First-principles data

[HSE06+D3] beta-KrF2, at a pressure of 8 GPa (remark: without LO-TO splitting): highest optical phonon frequency at Γ = 591 cm^-1
[GGA-PBEsol] B2 ScAg in Pm-3m, (001) in-plane biaxial strain of -0.5% (remark: without LO-TO splitting): highest optical phonon frequency at Γ = 168 cm^-1
[PET-OMAD-S (machine-learned potential)] LaPdSi2 in Cmcm (remark: without LO-TO splitting): highest optical phonon frequency at Γ = 360 cm^-1
[HSE06] PbNi6Ti in P4/mmm (remark: without LO-TO splitting): highest optical phonon frequency at Γ = 280 cm^-1